Formula  Space group  Theory  Result
HfCuGa  P63/mmc  r²SCAN  density 10.80 g/cm³; energy above competing phases 44 meV/atom; cohesive energy 4.79 eV/atom; states at Fermi level 0.62 per eV per atom
NbNiGe  Pnma  PBEsol  net magnetic moment 0.00 μB per atom